Calculated properties

[HISS] trigonal Pb2SnSTe2 (#156): calculated E_g (direct) = 0.908 eV
[DFT (r2SCAN)] monoclinic Ta4In(100) (#12), 6.8 Å film: average nearest-neighbor distance ⟨d_NN⟩ = 2.849 Å, distance between the top and bottom atomic planes of the slab = 5.445 Å, shortest interatomic distance = 2.823 Å
[HSE12s] hexagonal La6In2Al (#189): density of electronic states g(E) within roughly 0.2 eV on either side of the Fermi level = 1.097 states/eV per atom
[hybrid DFT (HSE06)] monoclinic LaY2ScO6(010) (#8), 3.7 Å film: E_vac − E_CBM = 1.24 eV
[PBEsol+DMFT] Li3SbNi2O6 (C2/m), (010) surface, 4.5 Å film: calculated energy gap = 4.17 eV
[DFT (PBEsol)] SrPdZnGa2 (I-4m2), (100) surface, 6.6 Å film: density of electronic states g(E) within roughly 0.2 eV on either side of the Fermi level = 0.428 states/eV per atom
[DFT (PBEsol)] tetragonal Fe2Al(100) (#139), 7.2 Å film: net magnetic moment μ = 1.49 μB/atom
[DFT (PBEsol)] Cr2ZnC (R-3m): density of electronic states g(E) within roughly 0.2 eV on either side of the Fermi level = 0.965 states/eV per atom, average band velocity magnitude at E_F = 2.449 10⁵ m/s
[hybrid DFT (HSE06)] half-Heusler TaIrGe(110), 8.4 Å film: ionization potential (IP) = 4.49 eV
[BEEF-vdW] trigonal Au7In6Sb2 (#164), neutral interstitial oxygen (O(i)), 45-atom cell: density of electronic states g(E) within roughly 0.4 eV on either side of the Fermi level = 0.360 states/eV per atom
[DFT (r2SCAN)] trigonal TlMnAsI6(11-20) (#149), 7.3 Å film: net magnetic moment μ = 0.56 μB/atom
[MACE-MPA-0 (machine-learned potential)] tetragonal FeRhAl2(110) (#123), 8.2 Å film: surface energy σ = 1.95 J m⁻²